DFT results

Compound & Symmetry & System & Method & Remark & Computed lowest direct band-gap energy E$_{dir}$ [eV] \\
\hline
BaSb$_2$O$_6$ (barium metaantimonate) & P4/mmm & +1% (001) biaxial strain & HSE06 & doubtful & 1.080 \\